Calculated properties

amorphous InGaZnO4 quenched at 3 K/ps, O atom (neighbours Ga at 1.83 Å (which has 5 O), In at 2.10 Å (6 O), In at 2.15 Å (5 O)), defect-free, quenched sample 7, 1 eV broadening, energy scale calibrated to ZnO's measured peak
functional: LAK with a full core hole on r²SCAN geometries
remark: not checked against measurements; a learned potential made the glass
cross section at the 1st of 2 maxima in the O K-edge NEXAFS spectrum: 0.74 Mb
O K-edge XAS intensity at the top of peak 2 of 2 (as a cross section): 0.86 Mb

zinc telluride ZnTe, phosphorus incorporated on the tellurium sublattice (PTe), charge -1, no free-carrier scattering, 1e20 defects/cm³
functional: HSE06 (partly with r²SCAN force constants) + T-matrix and Boltzmann transport
remark: the same calculation in r2SCAN missed its lab check on dopants that give free carriers; the defect's scattering is probably a little low
κ_lat at 300 K with the defect modeled as a pure force-constant perturbation: 16.3 W/m-K

*CH3CH(CH3)O → *CH3CHCH3 + *O on the Si/Ti-terminated Ti5Si3(0001) facet
functional: harmonic transition-state theory on optB88-vdW//rev-vdW-DF2
remark: the same calculation in rev-vdW-DF2 missed its lab check on barriers; the program warned about an electronic state; an adsorbed atom has sunk below the surface
log10(k_rev/s⁻¹) at 300 °C, per site at unit coverages: -11.2

hexagonal La2O3 (P-3m1), Hf on La's site next to N on O's site, charge +1, spin 1/2, on the O site with 6 La at a mean 2.73 Å, about C1 symmetry, nucleus: La with 6 O at 2.36 to 2.71 Å and 1 N at 2.75 Å, 2.75 Å from the atom with the most spin
functional: PBEsol on HSE06 geometries
remark: this charge is never the stable one
net unpaired spin inside the atomic Voronoi polyhedron: -0.002 electrons

In-Zn-O in the amorphous phase (In:Zn at. ratio 5:1), In atom (bonded to 5 O; to 6 O without the defect; 2.41 Å from the defect) at an O vacancy (charge +2; the missing O was bonded to 4 In; nearest metals In at 2.2 Å, In at 2.2 Å, In at 2.4 Å, In at 2.4 Å and In at 3.0 Å)
functional: LAK on r²SCAN geometries
remark: such values missed their lab check, which had only other elements; a learned potential made the glass
¹¹⁵In quadrupolar coupling constant C_Q: 215 MHz

In-Zn-O in the amorphous phase (In:Zn at. ratio 2:1), O atom (bonded to 2 In and 2 Zn; 3.48 Å from the defect) at two interstitial H from a split H2 (charge 0; as one H on metal and a hydroxyl; the metals nearest to either H are Zn at 1.7 Å, In at 2.1 Å, In at 2.6 Å, In at 2.8 Å and In at 2.9 Å)
functional: LAK on r²SCAN geometries
remark: such values missed their lab check; a learned potential made the glass
oxygen-17 quadrupolar coupling C_Q: 3.01 MHz

the reaction CoCp(CO)2* → CoCp(CO)* + CO* on Si-terminated CoSi2(111) precovered with 5.4 CH3 per nm², 1.49 nm² cell
functional: harmonic transition-state theory on rev-vdW-DF2
remark: this method missed its lab check on clean surfaces' barriers; the surface itself rearranges; may be too fast, as any rise to the separated fragments isn't counted
log10 k_fwd (s⁻¹) at 200 °C: 10.5
log10 k_fwd (s⁻¹) at 300 °C: 11.0
log10 k_fwd (s⁻¹) at 400 °C: 11.3
log10 of the reactive sticking probability at 300 °C, assuming no blocking by the layer: 0.0

alpha-quartz GeO2 (P3121), vacancy of Ge next to interstitial H, charge -1, C1 symmetry
functional: PBEsol at r²SCAN's lattice
d(H–O) at the defect (72-atom host supercell, 1 k-point): 1.065 Å
H···O separation between the defect's hydrogen atom and the nearest acceptor it points towards in the 72-site cell with a single k-point: 1.463 Å
bond length r(O–O) in the defect center (72-site supercell, one k point): 1.459 Å

hexagonal CdS, manganese at an interstitial site (Mn_i)
functional: r²SCAN+rVV10 with HSE06 band edges
remark: a lower state may be missing; such peaks were too low in GaN
luminescence band maximum for radiative capture of a hole by the defect with charge +1: 1.35 eV

bare Cu(100) slab, surface Cu atom (bonded to 8 Cu, and to Mg of the adsorbate; level with the adsorbate-free surface's top heavy atom; one of 4 alike) beside reacted MgCp2 (split into C5H5Mg (on Cu) and C5H5 (on Cu)), coverage 0.99 per nm²
functional: RPBE ΔSCF on r²SCAN+rVV10 geometries
remark: its lab check passed, but had no case like this; other products may be lower
BE(Cu 2p3/2) relative to the Fermi edge with single-line experimental calibration: 932.67 eV
Cu 2p3/2 BE shift from the substrate signal: -0.14 eV

reaction Ru(chd)(CO)3* → Ru(chd)(CO)2* + CO* on Al-terminated RuAl(100) precovered with 4.3 C2H5 per nm², 1.61 nm² cell, chd: 1,3-cyclohexadiene
functional: rev-vdW-DF2
remark: the saddle has no imaginary mode on a rigid slab; DFT didn't follow the whole path
transition-state Ru–C bond length for the bond being broken: 2.85 Å
transition-state net Bader charge of the adsorbate: -2.60 e
ΔE_ZPE‡ for the forward reaction: -0.06 eV

gaseous RuCl, name: ruthenium monochloride
functional: binary-encounter-Bethe (BEB) theory on G0W0 levels//ωB97X-D3(BJ)
remark: not checked against measurements
σ_max (total electron-impact ionization): 11.1 Å²
position of the maximum in the electron ionisation cross-section: 66 eV

gallium nitride GaN (P63mc), ordered alloy with Mg substituting for 1 of 8 Ga atoms, wurtzite structure, neutral Ga7MgN8 cell of symmetry P3m1, in tension along [0001], other stresses relaxed
functional: r²SCAN
remark: run without spin, though a magnetic state lies lower at the highest stress
shortest interatomic distance d(Ga–N) at the highest stress for pairs that were neighbours before straining: 1.94 Å
max. Ga-N interatomic distance at max. stress (zero-strain neighbor list): 2.32 Å
shortest interatomic distance d(Mg–N) at the highest stress for pairs that were neighbours before straining: 2.09 Å
max. Mg-N interatomic distance at max. stress (zero-strain neighbor list): 2.23 Å

amorphous oxide with a metal composition of In:Ga:Zn = 3:2:1, O atom (neighbours Ga at 1.85 Å (which has 4 O), Ga at 1.90 Å (3 O), Zn at 1.91 Å (3 O); 2.63 Å from the defect) at an O vacancy with one H 3.4 Å away (charge 0; as H on metal; the missing O was bonded to 1 Ga and 3 Zn; the metals nearest to the vacant site are Zn at 1.7 Å, Ga at 1.8 Å, Zn at 2.0 Å, In at 3.2 Å and Ga at 3.5 Å)
functional: LAK on r²SCAN geometries
remark: not checked against measurements; a learned potential made the glass; this form is never the stable one in HSE06
¹⁷O a_iso: -45.0 MHz
smallest-magnitude ¹⁷O A-tensor principal component: -33.7 MHz
¹⁷O hyperfine coupling Ayy (intermediate-magnitude principal value): -33.8 MHz
¹⁷O HFC tensor principal value of greatest magnitude: -67.6 MHz

Be+Ti co-substituted rocksalt GaN (cation-site fractions: 16.7% Be, 16.7% Ti), stress-free, one quasi-random Ga32Be8Ti8N48 cell
functional: r²SCAN+rVV10
effective CN of Ga: 5.8
mean interatomic distance from Ga to its bonded neighbors: 2.091 Å
effective CN of Ti: 5.5
mean interatomic distance from Ti to its bonded neighbors: 2.055 Å
effective CN of Be: 3.0
mean interatomic distance from Be to its bonded neighbors: 1.707 Å

bare Rh(111), ordered monolayer of the phosphonic acid C4H11O3P (R-PO(OH)2 → RPO3* + H2, R = butyl), 4.6 molecules per nm², 2 per cell
functional: optB88-vdW on rev-vdW-DF2 geometries
remark: not checked against measurements; noisy by about 0.05 eV
WF of the uncoated surface: 5.46 eV

niobium silicide NbSi2 (P6222), lithium impurity atoms dissolved, rich limits set by the pure elements or spontaneous vacancies, ignoring other compounds
functional: RPBE on r²SCAN geometries
remark: the same calculation in r2SCAN missed its lab check
activation energy for Si-vacancy-mediated diffusion at equilibrium under Nb-rich conditions, referenced to the most stable site: 2.19 eV
equilibrium Ea for Si-vacancy-assisted diffusion from the ground-state site, Si-rich: 3.27 eV

amorphous oxide with a metal composition of In:Ga:Zn = 1:3:6, Zn atom (bonded to 4 O and 1 H; to 4 O without the defect; 1.75 Å from the defect) at an O vacancy with one H 4.2 Å away (charge -1; as H on metal; the missing O was bonded to 1 Ga and 3 Zn; the metals nearest to the vacant site are Zn at 1.4 Å, Zn at 1.4 Å, Zn at 1.6 Å, Zn at 3.4 Å and Zn at 3.4 Å)
functional: HSE06 on r²SCAN geometries
remark: such values missed their lab check; a learned potential made the glass; metals trap two of the electrons, and in HSE06 such forms are almost never as stable as charge +1
QCC C_Q for Zn-67: 9.2 MHz

product complex of the gas-phase protolysis Rh(MeCp)(chd) + PH3 → Rh(PH2)(chd) + MeCpH, singlet; MeCpH: 1-methylcyclopentadiene, chd: 1,3-cyclohexadiene
functional: PW6B95-D3(BJ)//ωB97X-D3(BJ)
remark: not checked against measurements
relative enthalpy at 298 K (vs. separated reactants): 41.8 kJ mol⁻¹

the reaction Ru(C6H6)(chd)* → Ru(chd)* + C6H6* on Ru(10-15) precovered with 5.9 O per nm², 1.69 nm² cell, chd: 1,3-cyclohexadiene
functional: optB88-vdW//rev-vdW-DF2
remark: the same calculation in rev-vdW-DF2 missed its lab check on clean surfaces' barriers; the layer rearranges into a higher form than its reference, and a lower one may exist; an adsorbate's ring lies on the surface, and has nearly left its metal; the search may have missed a lower arrangement of the layer
ETS − EIS, with the adsorbed reactant as initial state: 0.23 eV

alpha-quartz SiO2 (P3221), S on O's site next to S on O's site, in its lowest form at each charge
functional: DD-r²SCAN
remark: depends on the cell's size; not checked against measurements
pressure coefficient of the (+2/+1) transition level relative to the valence band maximum: 78 meV/GPa
pressure derivative of the (+2/+1) level depth below the conduction-band minimum: 51 meV/GPa

cadmium telluride CdTe, molybdenum incorporated on the cadmium sublattice (MoCd), net spin 2 μB at charge +2 and 3 μB at charge +1
functional: DD-r²SCAN
remark: such values missed their lab check
vertical PL energy, conduction band electron captured by the defect at q = +2: 0.91 eV
E_abs for electron photoemission to the conduction band from q = +1 (vertical): 1.64 eV
vertical luminescence energy for valence-band hole capture, initial defect charge +1: 0.16 eV
Franck-Condon photoionization energy for hole release from charge +2: 0.89 eV

an O vacancy near the interface of amorphous HfO2 on amorphous SiO2 (model 2), 1.8 Å into the amorphous HfO2 from interface 1, total charge 0, reaction: among the atoms of the O vacancy + H2, a step that breaks Hf-O, Hf-O, Hf-H, Hf-H, Hf-O and Hf-O and forms Hf-H, Hf-H, Hf-O and Hf-H
functional: HSE06 + transition-state theory with a kT/h prefactor
remark: one path at one site in one model; a more direct path may be much lower; not checked against measurements
order of magnitude, log10(k/s⁻¹), of the forward rate with zero-point vibrational energy correction at 125 °C: 7.0
order of magnitude, log10(k/s⁻¹), of the forward rate with zero-point vibrational energy correction at 400 °C: 9.7
log10 of the reverse-reaction rate per second with zero-point vibrational energy correction, 125 °C: -3.4
log10 of the reverse-reaction rate per second with zero-point vibrational energy correction, 400 °C: 3.5

monoclinic HfO2 (P21/c), S on O's site next to Ti on Hf's site, charge -1, spin 1/2, on the O site with 3 Hf at a mean 2.08 Å, about C1 symmetry, nucleus: Hf with 7 O at 2.04 to 2.25 Å, 3.24 Å from the atom with the most spin
functional: HSE06
remark: hardly checked against measurements for such a metal; the isotropic part lacks core polarization
¹⁷⁷Hf A-tensor eigenvalue of smallest magnitude: 7.66 MHz
¹⁷⁷Hf principal hyperfine coupling constant (middle by magnitude): 8.37 MHz
largest-magnitude principal value of the ¹⁷⁷Hf hyperfine tensor: 8.48 MHz